Calculated properties

Compound, Space group, Case, Functional, Volume [Å³/atom]
SrCdC2N4, R-3m, 1 + 1 superlattice, PBEsol, 15